DFT results

Te3SeO8 (space group P-1), Se vacancy | HSE06 (remark: From another starting structure this defect rearranged the whole cell, so a lower form exists, its energies are upper limits, and its levels may be wrong) | double donor level (+/2+) above Ev: 0.21 eV | double donor level (+/2+) below Ec: 3.75 eV | donor level (0/+) above Ev: 0.69 eV | donor level (0/+) below Ec: 3.28 eV | transition level (2-/0) above Ev: 1.66 eV | transition level (2-/0) below Ec: 2.30 eV
alpha-ZnSO4, Li replacing Zn | r2SCAN with HSE06 band edges (remark: further charges may be stable; By its imaginary polar vibration the perfect crystal would distort at 0 K, and these numbers are for the undistorted form) | acceptor level (-/0) above Ev: 1.42 eV | acceptor level (-/0) below Ec: 4.81 eV